Calculated properties

crystal	case	functional	result
α-quartz SiO<sub>2</sub>(0001) with a geminal silanol surface concentration of 9.7 × 10¹⁴ cm⁻²	C atom (bonded to 3 H and In; one of 3 alike) of intact adsorbed InMe3, 0.70 nm⁻² coverage	r2SCAN on r2SCAN+rVV10 geometries	ground-state QTAIM charge of C -0.39 e; QTAIM charge of C in the presence of the core hole, including the hole's charge -1.20 e; Bader electrons gained by the adsorbate upon core-hole creation (overestimates the charge transfer) 0.06; CLS_max − CLS_min for C 1s over like atoms (initial state) 0.26 eV
Ru(0001) surface with a 1/4 ML p(2×2) oxygen adlayer in hcp hollow sites	C atom (bonded to H, 2 C and Ru, and to Ru of the surface) of intact adsorbed RuCp2, 0.99 nm⁻² coverage	r2SCAN on r2SCAN+rVV10 geometries	ground-state QTAIM charge of C -0.22 e; QTAIM charge of C in the presence of the core hole, including the hole's charge -1.20 e; Bader electrons gained by the adsorbate upon core-hole creation (overestimates the charge transfer) 0.48